First-principles data

1. (110) face of bare tantalum, ordered monolayer of the thiol C4H10S (R-SH → RS* + ½ H2, R = butyl), 3.72 molecules per nm², 2 per cell: optB88-vdW on rev-vdW-DF2 geometries (remark: not checked against measurements; noisy by about 0.05 eV) surface work function prior to functionalisation 4.99 eV
2. bare Mo(110), ordered monolayer of the thiol C12H26S (R-SH → RS* + ½ H2, R = dodecyl), 4.09 molecules per nm², 2 per cell: optB88-vdW on rev-vdW-DF2 geometries (remark: not checked against measurements; noisy by about 0.05 eV) surface work function prior to functionalisation 4.86 eV
3. (100) face of bare copper, ordered monolayer of the thiol C2H6S (R-SH → RS* + ½ H2, R = ethyl), 5.26 molecules per nm², 2 per cell: rev-vdW-DF2 (remark: not checked against measurements) surface work function prior to functionalisation 4.81 eV
4. (110) face of bare tungsten, ordered monolayer of the phosphonic acid C11H25O3P (R-PO(OH)2 → RPO3H* + ½ H2, R = undecyl), 4.72 molecules per nm², 1 per cell: optB88-vdW on rev-vdW-DF2 geometries (remark: not checked against measurements; noisy by about 0.05 eV) surface work function prior to functionalisation 5.07 eV
5. (0001) face of bare ruthenium, ordered monolayer of the thiol C12H26S (R-SH → RS* + ½ H2, R = dodecyl), 4.54 molecules per nm², 2 per cell: optB88-vdW on rev-vdW-DF2 geometries (remark: not checked against measurements; noisy by about 0.05 eV) surface work function prior to functionalisation 5.32 eV
6. (111) face of bare gold, ordered monolayer of the carboxylic acid C9H18O2 (R-COOH → RCOO* + ½ H2, R = octyl), 5.49 molecules per nm², 2 per cell: optB88-vdW on rev-vdW-DF2 geometries (remark: not checked against measurements; noisy by about 0.05 eV; without the herringbone reconstruction) surface work function prior to functionalisation 5.49 eV
7. (111) face of bare iridium, ordered monolayer of the thiol C4H10S (R-SH → RS* + ½ H2, R = butyl), 5.24 molecules per nm², 1 per cell: r2SCAN+rVV10 on rev-vdW-DF2 geometries (remark: not checked against measurements) surface work function prior to functionalisation 5.64 eV
8. bare (100) surface of TiN, ordered monolayer of the phosphonic acid C8H19O3P (R-PO(OH)2 → RPO3H* + ½ H2, R = octyl), 4.48 molecules per nm², 2 per cell: optB88-vdW on rev-vdW-DF2 geometries (remark: not checked against measurements; noisy by about 0.05 eV) surface work function prior to functionalisation 3.18 eV
9. bare Ag(111), ordered monolayer of the thiol C12H26S (R-SH → RS* + ½ H2, R = dodecyl), 4.63 molecules per nm², 1 per cell: r2SCAN+rVV10 on rev-vdW-DF2 geometries (remark: not checked against measurements) surface work function prior to functionalisation 4.53 eV